Computed values

bare Al(111), ordered monolayer of the thiol C10H5F17S (R-SH → RS* + ½ H2, R = 1H,1H,2H,2H-perfluorodecyl), 2.42 molecules per nm², 1 per cell | r²SCAN+rVV10 on rev-vdW-DF2 geometries (remark: not checked against measurements) | work function Φ of the uncoated substrate 4.16 eV